{"formula": "ZrMoSe3Te", "sg": "P3m1", "xc": "r2SCAN+rVV10", "density of states within about 0.2 eV of the Fermi level [states/eV per atom]": 0.234}
{"formula": "LaIrSb", "sg": "P6_3/mmc", "xc": "DFT-PBEsol", "formation energy [eV/atom]": -0.8}
{"formula": "SrAgAsO4", "sg": "Cmcm", "xc": "DFT-HSE06", "formation energy [eV/atom]": -1.7}
{"formula": "Mg3ZnSTe3", "sg": "R3m", "xc": "DFT-r2SCAN", "lowest optical phonon at the zone centre (negative if imaginary) [cm⁻¹]": 32.85}
{"formula": "ordered Hf0.5Ti1.5Ge", "sg": "Fmm2", "xc": "DFT-r2SCAN", "mean distance from Ti to its 15 nearest neighbours [Å]": 3.073}
{"formula": "Hf5TiS6", "sg": "P-62m", "case": "-1% biaxial strain in the (0001) plane", "xc": "r2SCAN-L", "volume [Å³/atom]": 17}
{"formula": "Ga2Al2BP5", "sg": "R3m", "xc": "DFT-r2SCAN", "remark": "without LO-TO splitting", "highest zone-center phonon [cm-1]": 710}
{"formula": "Cs2MgZnAg2Se4", "sg": "C222", "xc": "DFT (LDA)", "energy of mixing from CsMgAgSe2 and CsZnAgSe2 in the Cmme structure [meV/atom]": -1.809}